Computed values

Gd(In) in InP (indium phosphide) (electrically neutral) was studied in DFT (PBEsol), where its distance between Gd and its 4 nearest P neighbours equals 2.69 angstrom and its Gd–P bond-stretching force constant (4 nearest P neighbours) equals 6.5 eV/Å².